First-principles data

With HSE, we obtain for Sn on Hf's site next to Sn on Hf's site in monoclinic HfO2 (space group P21/c) (charge -1, spin 1/2, about C1 symmetry) (remark: this charge is never the stable one) a net spin on all the Hf atoms of 0.07 electrons, a net spin on all the O atoms of 0.51 electrons and a net spin on all the Sn atoms of 0.42 electrons.